Calculated properties

Within rev-vdW-DF2, AlI3* on Al/Cu-terminated θ-CuAl2(101) is found to have a change in zero-point vibrational energy (ZPVE) upon adsorption of 0.01 eV, a net adsorbate charge (Bader partitioning of the electron density) of -0.26 e, an adsorption-induced work function change at a coverage of one adsorbate per 1.41 nm² of 0.27 eV and a highest-frequency harmonic mode of the adsorbate of 345 1/cm.
Within rev-vdW-DF2, Hhfac adsorbed on Al/Cu-terminated η2-CuAl(001) (axes b < c < a) (Hhfac: hexafluoroacetylacetone (enol)) is found to have a change in zero-point vibrational energy (ZPVE) upon adsorption of -0.01 eV, a net adsorbate charge (Bader partitioning of the electron density) of -1.78 e, an adsorption-induced work function change at a coverage of one adsorbate per 1.48 nm² of 0.51 eV and a highest-frequency harmonic mode of the adsorbate of 3116 1/cm.
adsorbed C2H4 on Al-terminated NiAl(100) was studied in rev-vdW-DF2, where its change in zero-point vibrational energy (ZPVE) upon adsorption equals 0.02 eV, its net adsorbate charge (Bader partitioning of the electron density) equals -1.36 e, its adsorption-induced work function change at a coverage of one adsorbate per 1.0 nm² equals 0.07 eV and its highest-frequency harmonic mode of the adsorbate equals 2966 1/cm.
cyclo[C(CH3)(SiI3)CHCHCHCH] adsorbate on Si-terminated ZrSi2(021), Miller indices for c < a < b was studied in rev-vdW-DF2, where its change in zero-point vibrational energy (ZPVE) upon adsorption equals -0.01 eV, its net adsorbate charge (Bader partitioning of the electron density) equals -1.15 e, its adsorption-induced work function change at a coverage of one adsorbate per 1.53 nm² equals -0.44 eV and its highest-frequency harmonic mode of the adsorbate equals 3095 1/cm.
Within rev-vdW-DF2, Al(N(CH3)2)2Cl adsorbed on Al-terminated Ni2Al3(10-11) is found to have a change in zero-point vibrational energy (ZPVE) upon adsorption of 0.05 eV, an adsorption-induced work function change at a coverage of one adsorbate per 1.21 nm² of 0.04 eV and a highest-frequency harmonic mode of the adsorbate of 3015 1/cm.
Within rev-vdW-DF2, HCHO adsorbed on Ir(100) is found to have a change in zero-point vibrational energy (ZPVE) upon adsorption of 0.01 eV, a net adsorbate charge (Bader partitioning of the electron density) of -0.54 e, an adsorption-induced work function change at a coverage of one adsorbate per 1.19 nm² of -0.32 eV and a highest-frequency harmonic mode of the adsorbate of 2919 1/cm.
(CH3)2NNH2(ads) on Co(0001) was studied in rev-vdW-DF2, where its change in zero-point vibrational energy (ZPVE) upon adsorption equals 0.06 eV, its net adsorbate charge (Bader partitioning of the electron density) equals 0.10 e, its adsorption-induced work function change at a coverage of one adsorbate per 0.85 nm² equals -1.80 eV and its highest-frequency harmonic mode of the adsorbate equals 3353 1/cm.
HCHO adsorbed on Al-terminated D023-ZrAl3(110) was studied in rev-vdW-DF2, where its change in zero-point vibrational energy (ZPVE) upon adsorption equals 0.07 eV, its net adsorbate charge (Bader partitioning of the electron density) equals -1.48 e, its adsorption-induced work function change at a coverage of one adsorbate per 1.47 nm² equals 0.30 eV and its highest-frequency harmonic mode of the adsorbate equals 2905 1/cm.
adsorbed SiBrI3 on Si-terminated Mo5Si3(110) was studied in rev-vdW-DF2, where its change in zero-point vibrational energy (ZPVE) upon adsorption equals 0 eV, its net adsorbate charge (Bader partitioning of the electron density) equals -0.57 e, its adsorption-induced work function change at a coverage of one adsorbate per 1.01 nm² equals -0.12 eV and its highest-frequency harmonic mode of the adsorbate equals 349 1/cm.